Calculated properties

[HSE06] alpha-caesium pentaborate(001), half a layer of O termination above 2 O, half a layer of B, B, half a layer of B, half a layer of O and O, from the bulk band edges: ionization energy = 9.7 eV
[r²SCAN+rVV10] tungsten(IV) selenide(0001) (P-6m2), Se termination above W, Se, Se, W, Se and Se, from the bulk band edges: ionization energy = 5.1 eV; vs measured: WSe2 (P63/mmc): ionisation energy 5.3 eV ((0001) face, photoemission)
[r²SCAN+rVV10 with HSE06 band edges] Hf3ZrS8 (R-3m), Al on Hf's site, in the growth that favours it most (remark: further charges may be stable): defect formation energy E^f for a mid-gap Fermi level = 1.06 eV
[HSE06] YCuOSe (P4/nmm), N on O's site: acceptor level (−/0) above Ev = 0.04 eV, acceptor level (−/0) below Ec = 2.39 eV
[HSE06] baddeleyite-type hafnium dioxide, complex of scandium replacing hafnium and lanthanum replacing hafnium (remark: the host may rearrange around La_Hf–Sc_Hf(0)): net spin moment at charge 0 = 0 μ_B
[r2SCAN] Ir2Y5 (C2/c), neutral iridium vacancy, in the iridium-rich limit: unrelaxed defect formation energy = 3.19 eV
[r²SCAN with HSE06 band edges] ilmenite-type zinc metagermanate, nitrogen replacing oxygen: number of unpaired electrons (q = +1) = 2, number of unpaired electrons (q = 0) = 1, number of unpaired electrons (q = -1) = 0.00
[r2SCAN] Cr3AsN (I4/mcm), neutral arsenic vacancy, in the arsenic-rich limit (remark: ends as Cr on As's site beside a vacancy of Cr): energy of formation = 2.9 eV
[HSE06] Cu2ZnGeS1.5Se2.5 (I-42m), substitutionally disordered alloy: calculated band gap bowing parameter = 0.15 eV
[r²SCAN with HSE06 band edges] Dy2O3 (Ia-3), Cl on O's site (remark: further charges may be stable): number of unpaired electrons (q = +1) = 0.00, number of unpaired electrons (q = 0) = 1
[r²SCAN+rVV10 with HSE06 band edges] CdAlSbS (R3m), Si on Al's site, in the growth that favours it most: defect formation energy E^f for a mid-gap Fermi level = 0.72 eV
[HSE06] AgK2As3Se6 (P2_1/c), interstitial hydrogen: transition level (−/+) above Ev = 0.98 eV, transition level (−/+) below Ec = 1.16 eV
[r2SCAN] Sc3SiS2 (Immm), (011) surface, ending in half a plane of Sc over S, Sc and Si: isotropic surface stress f (tensile positive) = -0.3 N/m
[r²SCAN+rVV10 with HSE06 band edges] In2Bi4S9 (P-3c1), lead replacing bismuth, 4d (1/3, 2/3, z) with z = 0.02, growth limit where the defect's ΔHf is lowest: defect formation energy E^f for a mid-gap Fermi level = 0.10 eV
[r2SCAN] AlxGa1−xN (x = 0.5) (P6_3mc), substitutionally disordered alloy: atomic volume = 11 Å3/atom
[r2SCAN] TlZnEr(11-24) (P6_3/mmc), TlZnEr termination above TlZnEr: surface energy σ = 1.1 J m-2